DFT results

formula; space group; theory; result
AuAg2Sr2; C2/m; DFT (r2SCAN); "4d-projected electron count per Ag site in the occupied bands 9.9; occupied Ag 4d band center relative to the Fermi level -4.97 eV; 5d-projected electron count per Au site in the occupied bands 9.8; occupied Au 5d band center relative to the Fermi level -4.56 eV"
RuNa3H7; P42/mnm; DFT (r2SCAN); "4d-projected electron count per Ru site in the occupied bands 7.5; centre of gravity of the occupied Ru 4d states with respect to the top of the valence band -1.66 eV; 1s-projected electron count per H site in the occupied bands 1.2; centre of gravity of the occupied H 1s states with respect to the top of the valence band -2.86 eV"
MnCr3Te8; R-3m; r2SCAN+rVV10; "5p-projected electron count per Te site in the occupied bands 4.3; occupied Te 5p band center relative to the Fermi level -2.49 eV"
In4Zr2Sc3; C2/m; DFT (r2SCAN); "3d-projected electron count per Sc site in the occupied bands 1.8; occupied Sc 3d band center relative to the Fermi level -1.41 eV; 4d-projected electron count per Zr site in the occupied bands 3.1; occupied Zr 4d band center relative to the Fermi level -1.59 eV; 5s-projected electron count per In site in the occupied bands 1.1; occupied In 5s band center relative to the Fermi level -6.00 eV"
ScPd2Al; P63/mmc; DFT (r2SCAN); "3d-projected electron count per Sc site in the occupied bands 1.7; occupied Sc 3d band center relative to the Fermi level -2.23 eV; 4d-projected electron count per Pd site in the occupied bands 9.3; occupied Pd 4d band center relative to the Fermi level -3.64 eV; 3p-projected electron count per Al site in the occupied bands 2.2; occupied Al 3p band center relative to the Fermi level -3.11 eV"
TmAgS2; I41md; DFT (r2SCAN); "4d-projected electron count per Ag site in the occupied bands 9.9; centre of gravity of the occupied Ag 4d states with respect to the top of the valence band -3.71 eV; 5d-projected electron count per Tm site in the occupied bands 1.8; 3p-projected electron count per S site in the occupied bands 4.8; centre of gravity of the occupied S 3p states with respect to the top of the valence band -3.48 eV"
Au3La6N; P21/c; DFT (r2SCAN); "2p-projected electron count per N site in the occupied bands 3.9; occupied N 2p band center relative to the Fermi level -3.20 eV"
Zn2Ru4ZrGe; P4/mmm; DFT (r2SCAN); "4d-projected electron count per Zr site in the occupied bands 3.0; occupied Zr 4d band center relative to the Fermi level -2.50 eV; 4d-projected electron count per Ru site in the occupied bands 7.6; occupied Ru 4d band center relative to the Fermi level -2.07 eV; 3d-projected electron count per Zn site in the occupied bands 9.9; occupied Zn 3d band center relative to the Fermi level -6.95 eV"
AuBa3NaO6; R-3c; DFT (r2SCAN); "5p-projected electron count per Ba site in the occupied bands 5.9; centre of gravity of the occupied Ba 5p states with respect to the top of the valence band -10.62 eV; 5d-projected electron count per Au site in the occupied bands 8.2; centre of gravity of the occupied Au 5d states with respect to the top of the valence band -5.16 eV; 2p-projected electron count per O site in the occupied bands 5.2; centre of gravity of the occupied O 2p states with respect to the top of the valence band -1.43 eV"
VTi7N8; Fm-3m; DFT (r2SCAN); "3d-projected electron count per Ti site in the occupied bands 2.4; occupied Ti 3d band center relative to the Fermi level -4.18 eV; 3d-projected electron count per V site in the occupied bands 3.5; occupied V 3d band center relative to the Fermi level -2.88 eV; 2p-projected electron count per N site in the occupied bands 4.2; occupied N 2p band center relative to the Fermi level -5.54 eV"
TaPtTe2; P21/c; r2SCAN+rVV10; "5d-projected electron count per Pt site in the occupied bands 8.8; occupied Pt 5d band center relative to the Fermi level -4.42 eV; 5d-projected electron count per Ta site in the occupied bands 4.1; occupied Ta 5d band center relative to the Fermi level -3.04 eV; 5s-projected electron count per Te site in the occupied bands 1.8; occupied Te 5s band center relative to the Fermi level -12.03 eV"
Rh3Sc3Ge2Si; P-62m; DFT (r2SCAN); "3d-projected electron count per Sc site in the occupied bands 1.9; occupied Sc 3d band center relative to the Fermi level -2.30 eV; 4d-projected electron count per Rh site in the occupied bands 8.3; occupied Rh 4d band center relative to the Fermi level -2.98 eV; 4s-projected electron count per Ge site in the occupied bands 1.4; occupied Ge 4s band center relative to the Fermi level -9.20 eV"